DFT results

When HfZrNi4B4 (Cmmm) is calculated with vdW-DF (remark: doubtful: it includes the strain energy of another functional's geometry), the energy relative to the composition-weighted average of HfNi2B2 and ZrNi2B2 in their I4/mmm forms is 0.127 meV atom⁻¹.